Simulation summary

HS–Si(O)–O–Si–NH2 dimers at +0.5% strain by VASP (PBE, half hole) => shift in 2p binding energy of the Si atom on the right 1.26 eV
HO–Si–CH2–Si–H dimers at +1.5% strain by VASP (PBE, half hole) => shift in 2p binding energy of the Si atom on the right 0.66 eV
dimerized surface with F–Si(O)–CH₂–Si–F units by VASP (PBE, initial state) => shift in 2p binding energy of the Si atom on the right 0.59 eV
surface of H₂N–Si(NH)–Si–PH₂ dimers at a strain of −1.9% by r2SCAN ΔSCF with a full core hole => shift in 2p binding energy of the Si atom on the right 0.34 eV
HO/Cl-terminated Si dimer (HO–Si–Si–Cl) by VASP (PBE, initial state) => shift in 2p binding energy of the Si atom on the right 0.58 eV
NC–Si(O)–NH–Si–CH3 dimers at +1% strain by VASP (PBE, initial state) => shift in 2p binding energy of the Si atom on the right 0.06 eV
Si(O)–S–Si dimer capped with F (left) and OH (right) at a strain of +1.5% by Quantum ESPRESSO (PBE, equivalent core) => shift in 2p binding energy of the Si atom on the right 1.31 eV
H₂N–Si–CH₂–Si–H surface dimer by r2SCAN ΔSCF with a full core hole => shift in 2p binding energy of the Si atom on the right 0.53 eV
dimerized Si surface functionalized as H₃C–Si–Si–CH₃ by VASP (PBE, initial state) => shift in 2p binding energy of the Si atom on the right 0.07 eV
NC–Si–Si–H dimer under +1.5% strain by r2SCAN ΔSCF with a full core hole => shift in 2p binding energy of the Si atom on the right 0.15 eV
H–Si(O)–S–Si–Cl dimer under a strain of +0.5% by VASP (PBE, half hole) => shift in 2p binding energy of the Si atom on the right 1.37 eV
Si–O–Si(O) dimer capped with chlorine on the left and OCH₃ on the right by VASP (PBE, half hole) => shift in 2p binding energy of the Si atom on the right 1.92 eV
F-Si(O)-Si-Br dimer (+2% strain) by VASP (PBE, half hole) => shift in 2p binding energy of the Si atom on the right 0.48 eV
mixed HSi–SiF dimer structure (ε = +0.5%) by VASP (PBE, half hole) => shift in 2p binding energy of the Si atom on the right 1.11 eV
F–Si(O)–NH–Si–H dimers at +1% strain by VASP (PBE, initial state) => shift in 2p binding energy of the Si atom on the right 0.13 eV
Cl–Si(O)–Si–Br dimers at +1% strain by VASP (PBE, initial state) => shift in 2p binding energy of the Si atom on the right 0.44 eV